Calculated properties

When LiCaBi₂I in P4/nmm is calculated with r2SCAN+rVV10, the density is 6.78 g/cm³, the energy above competing phases is 59 meV/atom, the cohesive energy is 2.96 eV/atom and the states at Fermi level is 0.28 per eV per atom.
We ran r2SCAN+rVV10 on Ca₃BiF₄ in P4/mmm and found that its density is 4.83 g/cm³, its cohesive energy is 5.06 eV/atom and its states at Fermi level is 0.073 per eV per atom.
When LiTbTe₂ in I4₁/amd is calculated with r2SCAN+rVV10, the density is 6.05 g/cm³ and the energy above competing phases is 24 meV/atom.
When ZnInGaAl₂ in I4mm is calculated with r²SCAN, the density is 5.29 g/cm³, the energy above competing phases is 70 meV/atom, the cohesive energy is 2.71 eV/atom and the states at Fermi level is 0.30 per eV per atom.